DFT results

SiIn [No. 186] by PBE+D3(BJ) => calculated band gap 0.00 eV
Na2S [P63/mmc] by DFT-PBE => bulk modulus 28 GPa; vs experiment: Na2S (antifluorite, Fm-3m): bulk modulus 49.4 GPa